Computed values

ordered Ga$_{0.5}$Al$_{0.5}$As (C2/m) / r²SCAN / mean As-site bond distance (CN = 4) 2.470 Å
Fe$_2$As$_2$O$_7$ (P2$_1$/c) / GGA-PBEsol / mean As-site bond distance (CN = 4) 1.736 Å
CdAsP (C2) / r²SCAN / mean As-site bond distance (CN = 4) 2.562 Å
SnMgAs$_2$O$_8$ (C2/m) / HSE06 / mean As-site bond distance (CN = 4) 1.693 Å
Ta$_2$SrAs$_2$O$_{11}$ (Cm) / HSE06 / mean As-site bond distance (CN = 4) 1.686 Å
CoAsS (cobalt sulfarsenide) (P2$_1$/c) / r²SCAN / mean As-site bond distance (CN = 4) 2.330 Å
In$_5$BN$_5$As (Cm) / r²SCAN / mean As-site bond distance (CN = 4) 2.677 Å
SbAs$_3$S$_4$Te$_2$ (Cm) / HSE06 / mean As-site bond distance (CN = 4) 2.575 Å
La$_3$AsOS$_2$ (C2/m) / r²SCAN / mean As-site bond distance (CN = 4) 2.959 Å
ordered In$_{0.75}$Al$_{0.25}$As (Cm) / r²SCAN / mean As-site bond distance (CN = 4) 2.599 Å
Ga5AlAs2Sb4 (C2) / r²SCAN / mean As-site bond distance (CN = 4) 2.486 Å